Ca3Ni7SiGe [R-3m], R-3m order with 100% unlike pairs / DFT (LDA) (remark: doubtful: it includes the strain energy of another functional's geometry) / relative energy E_rel (reference: R3m ordering): 0.109 meV/atom
Sn6Pb2O [P-3m1] / PET-MAD-S 1.6 (machine-learned potential) (remark: without LO-TO splitting) / highest optical phonon frequency at Γ: 110 1/cm
SbAlO3 [R3m, no. 160] / DFT (r2SCAN) / incompressibility: 118 GPa
Y2Co8SiGe [Immm, no. 71] / DFT (PBEsol) / total magnetic moment per atom: 0.5 Bohr magnetons per atom